The 193Ir Mössbauer resonance in Ir4Sc3P4 (space group #71) was studied in r²SCAN, where its quadrupolar splitting for Ir equals -1.37 mm/s, its electric field gradient Vzz at Ir equals -8.71 ×10²¹ V/m² and its η of the EFG at Ir equals 0.35.